First-principles data

AgSc3Se8Y2 [R3m, No. 160] by MACE-MPA-0 (machine-learned potential) => VRH shear modulus G 10.81 GPa, E_VRH 30.30 GPa, elastic constant C11 67.72 GPa, elastic constant C12 41.52 GPa, elastic constant C13 40.22 GPa, elastic constant C33 83.94 GPa
CaO6PtW [P312, No. 149] by PET-OMat-S (machine-learned potential) => VRH shear modulus G 43.07 GPa, E_VRH 112.6 GPa, elastic constant C11 193.8 GPa, elastic constant C12 90.36 GPa, elastic constant C13 66.17 GPa, elastic constant C33 102.2 GPa
AlN4ScY2 [R-3m, No. 166] by DFT-PBEsol => VRH shear modulus G 115.4 GPa, E_VRH 288.5 GPa, elastic constant C11 348.0 GPa, elastic constant C12 127.3 GPa, elastic constant C13 96.39 GPa
Co3LuScTi [C2/m, No. 12] by MACE-MPA-0 (machine-learned potential) => VRH shear modulus G 47.72 GPa, E_VRH 124.8 GPa, frequency of the highest optical mode at Γ in the computed cell 246.8 cm-1, enthalpy of mixing ΔH_mix from the Cmmm end members Sc2TiCo3 and Lu2TiCo3 10.30 meV/atom, Poisson's ratio from the Hill-averaged bulk and shear moduli 0.307, vL (polycrystal) 4.604 km/s
Al5As2Sb3 [I-4m2, No. 119] by PET-OMAD-S+D3(BJ) (machine-learned potential) => VRH shear modulus G 30.89 GPa, E_VRH 79.24 GPa, elastic constant C11 107.2 GPa, elastic constant C12 27.60 GPa, elastic constant C13 47.43 GPa, elastic constant C33 87.72 GPa
AsLa2Se [P4/mmm, No. 123] by PET-OMAD-S (machine-learned potential) => VRH shear modulus G 19.71 GPa, E_VRH 54.25 GPa, elastic constant C11 100.0 GPa, elastic constant C12 89.42 GPa, elastic constant C13 27.93 GPa, elastic constant C33 168.4 GPa
NiO4Pt [P2/m, No. 10] by rVV10 => VRH shear modulus G 47.60 GPa, E_VRH 119.5 GPa, Poisson's ratio from the Hill-averaged bulk and shear moduli 0.256
Cs3La3S5Te [Cm, No. 8] by MACE-MPA-0 (machine-learned potential) => VRH shear modulus G 12.28 GPa, E_VRH 32.33 GPa, frequency of the highest optical mode at Γ in the computed cell 218.6 cm-1, enthalpy of mixing ΔH_mix from the R3m end members CsLaTe2 and CsLaS2 17.62 meV/atom, Poisson's ratio from the Hill-averaged bulk and shear moduli 0.316, vL (polycrystal) 3.244 km/s
LaCu2GeSi [I4mm] by PET-OMat-S (machine-learned potential) => VRH shear modulus G 60.75 GPa, E_VRH 151.4 GPa, elastic constant C11 182.7 GPa, elastic constant C12 44.64 GPa, elastic constant C13 70.47 GPa, elastic constant C33 157.6 GPa
HfZr3O2 [C2/m] by SevenNet-0 (machine-learned potential) (remark: doubtful: it relaxed to a cell whose proportions differ from the given one's by over 8%) => VRH shear modulus G 47.47 GPa, E_VRH 126.7 GPa, frequency of the highest optical mode at Γ in the computed cell 381.3 cm-1, enthalpy of mixing ΔH_mix from the Pnnm end members Zr2O and Hf2O -2.933 meV/atom, Poisson's ratio from the Hill-averaged bulk and shear moduli 0.334, vL (polycrystal) 4.807 km/s
CaThIBr5 [P1] by PET-MAD-S 1.6+D3(BJ) (machine-learned potential) => VRH shear modulus G 8.09 GPa, E_VRH 20.23 GPa, frequency of the highest optical mode at Γ in the computed cell 213.9 cm-1, enthalpy of mixing ΔH_mix from the C2/m end members CaThI6 and CaThBr6 -0.989 meV/atom, Poisson's ratio from the Hill-averaged bulk and shear moduli 0.251
BaBi4Cs4Sr3 [I-42m, No. 121] by PET-OMAD-S (machine-learned potential) => VRH shear modulus G 5.63 GPa, E_VRH 14.75 GPa, frequency of the highest optical mode at Γ in the computed cell 130.9 cm-1, enthalpy of mixing ΔH_mix from the P4/nmm end members CsSrBi and CsBaBi 2.589 meV/atom, Poisson's ratio from the Hill-averaged bulk and shear moduli 0.311, vL (polycrystal) 2.041 km/s
CaInIrTi [F-43m, No. 216] by PET-OMat-S (machine-learned potential) => VRH shear modulus G 24.91 GPa, E_VRH 69.50 GPa, elastic constant C11 141.2 GPa, elastic constant C12 94.53 GPa, elastic constant C44 26.01 GPa, Poisson's ratio from the Hill-averaged bulk and shear moduli 0.395
Mg3MnSe2Te2 [R3m] by DFT-PBEsol (remark: not the ground state) => VRH shear modulus G 12.58 GPa, E_VRH 34.38 GPa, elastic constant C11 63.39 GPa, elastic constant C12 34.32 GPa, elastic constant C13 30.92 GPa, elastic constant C33 68.13 GPa
Ta3NbN2 [P3m1] by PET-OMat-S (machine-learned potential) => VRH shear modulus G 80.11 GPa, E_VRH 216.7 GPa, elastic constant C11 358.5 GPa, elastic constant C12 157.3 GPa, elastic constant C13 196.2 GPa, elastic constant C33 398.8 GPa
Ba2ZrSnO6 [Fm-3m] by DFT-PBEsol => VRH shear modulus G 95.45 GPa, E_VRH 238.8 GPa, elastic constant C11 298.6 GPa, elastic constant C12 90.13 GPa, elastic constant C44 90.00 GPa
AsCd2Ge2P3 [C2, No. 5] by SevenNet-l3i5+D3(BJ) (machine-learned potential) => VRH shear modulus G 22.65 GPa, E_VRH 61.02 GPa, Poisson's ratio from the Hill-averaged bulk and shear moduli 0.347, vL (polycrystal) 4.468 km/s, transverse wave speed cT in a polycrystalline solid 2.161 km/s, Debye temperature from elastic constants 254.2 K
AlAu2InPt2Ti2 [P-4m2, No. 115] by MACE-MPA-0 (machine-learned potential) => VRH shear modulus G 23.64 GPa, E_VRH 66.81 GPa, elastic constant C11 179.3 GPa, elastic constant C12 75.22 GPa, elastic constant C13 127.2 GPa, elastic constant C33 147.0 GPa
HfTiIr4Zn2 [P4/mmm] by PET-OMat-S (machine-learned potential) => VRH shear modulus G 88.82 GPa, E_VRH 233.7 GPa, elastic constant C11 346.6 GPa, elastic constant C12 108.7 GPa, elastic constant C13 175.9 GPa, elastic constant C33 283.7 GPa
AlGe2O7Sc [C2, No. 5] by MACE-MPA-0+D3(BJ) (machine-learned potential) => VRH shear modulus G 44.57 GPa, E_VRH 122.0 GPa, Poisson's ratio from the Hill-averaged bulk and shear moduli 0.369, vL (polycrystal) 7.046 km/s, transverse wave speed cT in a polycrystalline solid 3.212 km/s, Debye temperature from elastic constants 477.5 K
In2Au3Sb5 [R3m] by PET-MAD-S 1.6 (machine-learned potential) => VRH shear modulus G 6.60 GPa, E_VRH 19.04 GPa, elastic constant C11 67.89 GPa, elastic constant C12 50.64 GPa, elastic constant C13 49.02 GPa, elastic constant C33 64.61 GPa
Al4As4GaP [Imm2, No. 44] by PET-MAD-S 1.6 (machine-learned potential) => VRH shear modulus G 41.38 GPa, E_VRH 103.5 GPa, Poisson's ratio from the Hill-averaged bulk and shear moduli 0.251, HV (empirical estimate) 6.248 GPa, vL (polycrystal) 5.746 km/s, transverse wave speed cT in a polycrystalline solid 3.313 km/s
Ba2IrH5 [I4mm] by PET-OMAD-S (machine-learned potential) => VRH shear modulus G 22.33 GPa, E_VRH 55.60 GPa, elastic constant C11 58.26 GPa, elastic constant C12 32.64 GPa, elastic constant C13 19.06 GPa, elastic constant C33 68.67 GPa
MoNbSi [P-62m, No. 189] by PET-OMAD-S (machine-learned potential) => VRH shear modulus G 106.4 GPa, E_VRH 271.8 GPa, elastic constant C11 347.7 GPa, elastic constant C12 137.5 GPa, elastic constant C13 140.4 GPa, elastic constant C33 298.9 GPa